[PBEsol] ZrTiCo in Imma: ΔEf = -0.32 eV per atom
[r²SCAN+D4] IrBi2 in P-1: cell volume per atom = 26.0 Å³/atom
[r2SCAN] monoclinic GaSbO4(10-1) surface in P21/c: E_surf = 1.30 J/m²
[r²SCAN, harmonic] orthorhombic SnCu2Te3 in Imm2: phonon cutoff frequency from r2SCAN = 188 cm-1, r2SCAN minimum phonon frequency ω_min over cell-doubling modes (< 0 if imaginary) = 35 cm-1, ratio of upper to lower edge energy of the lowest-energy phonon gap with the r2SCAN meta-GGA (taken as 1 if gapless) = 1, one-dimensional root-mean-square displacement of tin at 0 K from r2SCAN = 0.0406 Å, r2SCAN Sn-projected mean phonon frequency ⟨ω⟩ = 122 cm-1, Sn-sublattice mean force constant at the r2SCAN level = 128 N/m